First-principles data

CCSD(T)//ωB97X-D3(BJ) predicts that the gas-phase dissociative ionization e⁻ + Rh(SiH3)(CO)2 → Rh(CO)2⁺ + SiH3 + 2 e⁻ (remark: not checked against measurements; a ground state's spin is unsure) has a thermodynamic energy threshold E_thr at 0 K of 10.79 eV. r2SCAN-D4//ωB97X-D3(BJ) gives the gas-phase electron-impact dissociative ionization NiBr(NH₂) + e⁻ → Br⁺ + Ni(NH₂) + 2e⁻ (remark: not checked against measurements) a thermodynamic energy threshold E_thr at 0 K of 15.71 eV. CCSD(T)//ωB97X-D3(BJ) gives the gas-phase dissociative electron attachment e⁻ + Si(NH2)(OMe) → Si(NH2)⁻ + OCH3 (remark: not checked against measurements; a ground state's spin is unsure) a thermodynamic energy threshold E_thr at 0 K of 4.62 eV. r2SCAN-D4//ωB97X-D3(BJ) predicts that the gas-phase dissociative electron attachment e⁻ + AlH2(iBu) → AlH2 + iBu⁻ (remark: not checked against measurements) has a thermodynamic energy threshold E_thr at 0 K of 3.10 eV. r2SCAN-D4//ωB97X-D3(BJ) gives the CF₃CH(O)CF₃⁻ + H dissociation channel of electron attachment to an isolated (CF₃)₂CHOH molecule (parent molecule: hexafluoroisopropanol) (remark: not checked against measurements) a thermodynamic energy threshold E_thr at 0 K of 1.21 eV. ωB97M-V//ωB97X-D3(BJ) gives the gas-phase ion-pair formation e⁻ + TiH3(SH) → TiH2(SH)⁺ (rearranged) + H⁻ + e⁻ (remark: not checked against measurements; unsure, as CCSD(T) disagrees) a thermodynamic energy threshold E_thr at 0 K of 8.60 eV. ωB97M-V//ωB97X-D3(BJ) predicts that the gas-phase dissociative ionization e⁻ + TiCl3(acac) → TiCl2(acac)⁺ + Cl + 2 e⁻ (acac: acetylacetonato) (remark: not checked against measurements) has a thermodynamic energy threshold E_thr at 0 K of 9.92 eV. ωB97M-V//ωB97X-D3(BJ) gives the process ZnCl(OCH₂CF₃)(g) + e⁻ → Zn(OCH₂CF₃)⁺(g, rearranged) + Cl(g) + 2e⁻ (remark: not checked against measurements) a thermodynamic energy threshold E_thr at 0 K of 12.76 eV.